- SiC [Imm2]: GFN1-xTB (tight binding) G<sub>VRH</sub> 102.2 GPa, Hill Young's modulus E<sub>H</sub> 259.4 GPa, VRH Poisson's ratio 0.269, polycrystalline longitudinal sound velocity 10.85 km s⁻¹, polycrystalline shear wave velocity 6.104 km s⁻¹, Debye temperature from elastic constants 880.0 K [measured: SiC (P63mc): Poisson's ratio 0.17 (ceramic, X-ray elastic constant from (2.0.15) plane, sintered, textured, X-ray diffraction under bending); SiC (hexagonal (α), P63mc): shear modulus 168.3 GPa (293 K); SiC (phase not stated): Young's modulus 430 GPa (bulk value), longitudinal speed of sound 11.82 km/s (ceramic, 293 K, sintered), transverse speed of sound 7600 m/s (ceramic, 1.8% porosity), Debye temperature 1200 K (298 K)]
- ZnSnO<sub>2</sub> [P4mm], under 3 GPa: PBE+D3(BJ) lattice constant a 3.872 Å, unit cell dimension c 15.62 Å, mass per unit volume 6.129 g/cm³, mean distance to the closest neighbouring atom 2.095 Å, shortest Zn–neighbor distance in the first coordination shell 1.991 Å, maximum first-shell bond length around zinc 2.023 Å
- LiScFe2O4 [P4/mmm]: SevenNet-l3i5 (machine-learned potential) average volume per atom 11.4 A^3/atom
- GeHfO<sub>4</sub> [P2<sub>1</sub>]: DFT (PBE) mean distance between the hafnium site and the 4 closest atoms 1.934 Å